Calculated properties

Crystal  Space group  Method  Calculated band gap [eV]
AgNi3Pt2  Cm, #8  r²SCAN  0.00
Ba6Ni5O15  R32, #155  HSE06  2.41